{"compound": "F2 on clean Si0.5Ge0.5(100)-p(2×2) with buckled dimers", "system": "coverage 0.82 per nm², reacted: split into 2 × F (on Si), 1 F-F bond opened", "method": "r2SCAN+rVV10", "remark": "one random arrangement of the alloy", "shortest bond from adsorbate F to surface Si [Å]": 1.61}
{"compound": "atomic F adsorbed on Ni/Si-terminated NiSi(111)", "method": "rev-vdW-DF2", "shortest bond from adsorbate F to surface Si [Å]": 1.62}
{"compound": "fluorine adatom on bromine-terminated silicon (100)-(2×1) with one bromine atom on each dimer atom", "system": "at an adsorbate coverage of 0.85 per square nanometre", "method": "r2SCAN+rVV10", "remark": "a bond of the surface opens", "shortest bond from adsorbate F to surface Si [Å]": 1.62}
{"compound": "atomic F adsorbed on α-cristobalite SiO2(101) with 4.9 Si-CH3 per nm²", "system": "coverage 0.61 per nm²", "method": "r2SCAN+rVV10", "remark": "at best metastable, as a reacted form is lower in r2SCAN+rVV10; a bond of the surface opens", "shortest bond from adsorbate F to surface Si [Å]": 1.60}
{"compound": "ClF3 adsorbed on bare CoSi2(111), ending in a Si-Co-Si trilayer", "system": "coverage 0.91 per nm², reacted: split into Cl (on Si) and 3 × F (on Si), 3 Cl-F bonds opened", "method": "rev-vdW-DF2", "remark": "distant slab atoms move, so it may depend on the cell's size", "shortest bond from adsorbate F to surface Si [Å]": 1.61}
{"compound": "atomic F adsorbed on Si-terminated tetragonal MoSi2(112) precovered with 9.7 F per nm²", "system": "1.24 nm² surface supercell", "method": "rev-vdW-DF2", "remark": "the surface itself rearranges; may include a further rebuilding of the surface", "shortest bond from adsorbate F to surface Si [Å]": 1.61}
{"compound": "F2 adsorbed on β-Si3N4(0001) with 6.0 NH2 and 6.0 NH per nm²", "system": "coverage 0.67 per nm², reacted: split into NH2F (with NH2 from the surface, unbound) and F (on Si), 1 F-F bond opened", "method": "r2SCAN+rVV10", "shortest bond from adsorbate F to surface Si [Å]": 1.61, "shortest bond from adsorbate F to surface N [Å]": 1.45, "shortest hydrogen bond (N-H···F, from the surface's H to the acceptor) [Å]": 2.09}
{"compound": "PtF6 on the silicon-terminated PtSi(011) surface, Miller index referred to axes b < a < c", "method": "rev-vdW-DF2", "remark": "some starts fell apart, so it may be short-lived", "shortest bond from adsorbate F to surface Si [Å]": 1.68, "longest Pt-F bond length within the adsorbate [Å]": 2.23}
{"compound": "Si-terminated IrSi(011) with an adsorbed F atom (axes b < a < c)", "method": "rev-vdW-DF2", "shortest bond from adsorbate F to surface Si [Å]": 1.62}
{"compound": "atomic F adsorbed on Si-terminated C54-TiSi2(111)", "method": "rev-vdW-DF2", "shortest bond from adsorbate F to surface Si [Å]": 1.64}